Computed values

AsIZn2(11-20) (space group P3m1) (6.2 Å thick film) was studied in DFT (PBEsol), where its mean nearest-neighbour (NN) spacing equals 2.435 Å, its extent of the slab's atomic coordinates along the surface normal equals 4.676 Å and its minimum interatomic distance equals 2.327 Å.

A (110)-oriented film of Au (≈9-Å-thick layer) was studied in DFT (PBEsol) (remark: doubtful), where its mean nearest-neighbour (NN) spacing equals 2.822 Å and its thickness between the outermost atoms equals 7.042 Å.

ordered AlAs0.5P0.5(11-20) (space group P3m1) (5.9 Å thick film) was studied in DFT (PBE), where its mean nearest-neighbour (NN) spacing equals 2.378 Å, its extent of the slab's atomic coordinates along the surface normal equals 4.498 Å and its minimum interatomic distance equals 2.324 Å.

Within DFT (PBE), As4CoCu(110) (space group P-1) (5.8 Å thick film) is found to have a mean nearest-neighbour (NN) spacing of 2.317 Å, an extent of the slab's atomic coordinates along the surface normal of 3.889 Å and a minimum interatomic distance of 2.266 Å.